Simulation summary

Within r2SCAN on HSE06 geometries, Os on Ti's site in rutile TiO2 (P42/mnm) (charge +3, spin 1/2, about D2h symmetry, nucleus: Os with 6 O at 1.84 to 1.88 Å, part of the defect and with the most spin) (remark: transition-metal guests' couplings missed their lab check; the orbital term is left out, and may be large; the isotropic part lacks core polarization; in a test radical the isotropic part was over 25% off the all-electron value) is found to have an axial ¹⁸⁹Os hyperfine coupling b (A∥ = a + 2b) of -70.5 MHz.
Os on Si's site in 4H-SiC (P63mc) (4H polytype, charge +1, spin 1/2, on the quasi-cubic site of Si, about Cs symmetry, nucleus: Os with 4 C at 1.95 to 1.98 Å, part of the defect and with the most spin) was studied in PBEsol on HSE06 geometries (remark: transition-metal guests' couplings missed their lab check; the orbital term is left out, and may be large; the isotropic part lacks core polarization), where its axial ¹⁸⁹Os hyperfine coupling b (A∥ = a + 2b) equals -60.9 MHz.
Os at the Sn position in rutile tin(IV) oxide (charge +3, spin 1/2, about D2h symmetry, nucleus: Os with 6 O at 1.85 to 1.89 Å, part of the defect and with the most spin) was studied in DD-PBE0 on HSE06 geometries (remark: transition-metal guests' couplings missed their lab check; the orbital term is left out, and may be large; the isotropic part lacks core polarization), where its axial ¹⁸⁹Os hyperfine coupling b (A∥ = a + 2b) equals -75.5 MHz.